With rVV10, we obtain for copper(II) chloride [#14] a bulk modulus of 25 GPa.